## Sc2CuGe2 [C2/m, no. 12]
DFT-HSE06 results
near-Fermi-level density of states (DOS, window half-width ≈ 0.2 eV): 0.464 states/eV per atom

## (100)-oriented CaMg2Zn9 surface [C2/m, no. 12], 8.5 Å film
DFT-PBEsol results
near-Fermi-level density of states (DOS, window half-width ≈ 0.2 eV): 0.377 states/eV per atom

## (101)-oriented TiAu4 surface [I4/m, no. 87], 13.5 Å film
SOGGA results
near-Fermi-level density of states (DOS, window half-width ≈ 0.2 eV): 0.536 states/eV per atom

## Ti5Sn, (100)-oriented film, about 8 Å thick, with Hf for the outermost Ti
DFT-PBEsol results
near-Fermi-level density of states (DOS, window half-width ≈ 0.2 eV): 1.116 states/eV per atom

## HfZrBi [I4mm], (110) surface, 13.2 Å film
r2SCAN+SOC results
near-Fermi-level density of states (DOS, window half-width ≈ 0.2 eV): 1.002 states/eV per atom

## Ti2NbAl3 [P-3m1, no. 164]
optB88-vdW results
near-Fermi-level density of states (DOS, window half-width ≈ 0.2 eV): 0.645 states/eV per atom

## VRuRhZn [F-43m], (110) surface, 8.4 Å film
DFT-PBEsol results
near-Fermi-level density of states (DOS, window half-width ≈ 0.2 eV): 0.717 states/eV per atom

## AuInBi [P6_3mc, no. 186]
rMS-RPBEl results
near-Fermi-level density of states (DOS, window half-width ≈ 0.2 eV): 0.447 states/eV per atom

## ScSbSe [P4/nmm]
DFT-HSE06 results
near-Fermi-level density of states (DOS, window half-width ≈ 0.2 eV): 0.350 states/eV per atom

## (11-20)-oriented GdAl2Si2 surface [P-3m1, no. 164], 4.2 Å film
DFT-HSE06 results
near-Fermi-level density of states (DOS, window half-width ≈ 0.2 eV): 0.309 states/eV per atom
spin polarization ratio near the Fermi energy: 7.37 %
highest spin magnetic moment among all atomic sites: 7.130 μ_B

## (110)-oriented MgScZr2 surface [P4mm, no. 99], 6.7 Å film
rev-vdW-DF2 results
near-Fermi-level density of states (DOS, window half-width ≈ 0.2 eV): 1.514 states/eV per atom

## YRhNiB2C [I-4m2, no. 119]
DFT-PBEsol results
near-Fermi-level density of states (DOS, window half-width ≈ 0.2 eV): 0.205 states/eV per atom
isotropic shear modulus μ (Hill approximation): 84.06 GPa
Hill Young's modulus EH: 223.0 GPa
single-crystal elastic constant C11: 319.3 GPa
single-crystal elastic constant C12: 162.8 GPa
single-crystal elastic constant C13: 154.4 GPa

## Ru2Co5, (0001) film, about 14 Å thick ({111} on the underlying cubic axes), with Ir for the outermost Ru
DFT-HSE06 results
near-Fermi-level density of states (DOS, window half-width ≈ 0.2 eV): 0.282 states/eV per atom
spin polarization ratio near the Fermi energy: -8.75 %
highest spin magnetic moment among all atomic sites: 2.201 μ_B

## (100)-oriented AgCu6 surface [Immm, no. 71], 6.6 Å film
LDA (VWN) results
remark: doubtful
near-Fermi-level density of states (DOS, window half-width ≈ 0.2 eV): 0.286 states/eV per atom

## (100)-oriented Mg4CuZn surface [I422, no. 97], 16.4 Å film
mBEEF results
remark: doubtful
near-Fermi-level density of states (DOS, window half-width ≈ 0.2 eV): 0.411 states/eV per atom

## HfAu2Al [P63/mmc], (10-10) surface, 3.8 Å film
BEEF-vdW results
near-Fermi-level density of states (DOS, window half-width ≈ 0.2 eV): 1.124 states/eV per atom

## IrIn2 [I4/mcm], (100) surface, 12.8 Å film
DFT-PBEsol results
near-Fermi-level density of states (DOS, window half-width ≈ 0.2 eV): 0.547 states/eV per atom

## (11-20)-oriented SrZnSi surface [P6_3/mmc, no. 194], 6.4 Å film
DFT (LDA) results
near-Fermi-level density of states (DOS, window half-width ≈ 0.2 eV): 0.464 states/eV per atom

## (100)-oriented Ti2Ni2Ga surface [P4/mbm, no. 127], 10.0 Å film
DFT (LDA) results
near-Fermi-level density of states (DOS, window half-width ≈ 0.2 eV): 1.073 states/eV per atom

## (110)-oriented Sc3ZnN surface [Cmcm, no. 63], 6.3 Å film
HISS results
near-Fermi-level density of states (DOS, window half-width ≈ 0.2 eV): 0.632 states/eV per atom

## (001)-oriented rock-salt indium monoselenide surface, 14.5 Å film
TASK results
near-Fermi-level density of states (DOS, window half-width ≈ 0.2 eV): 0.390 states/eV per atom

## VSn2, (0001)-oriented film, about 7 Å thick
HSE12s results
near-Fermi-level density of states (DOS, window half-width ≈ 0.2 eV): 0.428 states/eV per atom
spin polarization ratio near the Fermi energy: -28.63 %
highest spin magnetic moment among all atomic sites: 2.822 μ_B

## SrCo2Ga5 [Immm, no. 71]
HSE12 results
near-Fermi-level density of states (DOS, window half-width ≈ 0.2 eV): 0.378 states/eV per atom

## (10-10)-oriented Ni2AuIn surface [P6mm, no. 183], 10.2 Å film
DFT-r2SCAN results
near-Fermi-level density of states (DOS, window half-width ≈ 0.2 eV): 0.652 states/eV per atom